* ScSb$_3$Te$_6$ (R$\bar{3}$m, rhombohedral), temperature: 900, bands: hse06, doping: 19: Boltzmann transport in two models of scattering (r2SCAN's bands fitted to HSE06's, with spin-orbit coupling) two-signed thermopower at 900 K 183 μV/K
* GeTe (Pnma, orthorhombic), temperature: 900, bands: hse06, doping: 20: Boltzmann transport in two models of scattering (r2SCAN's bands fitted to HSE06's, with spin-orbit coupling) two-signed thermopower at 900 K 287 μV/K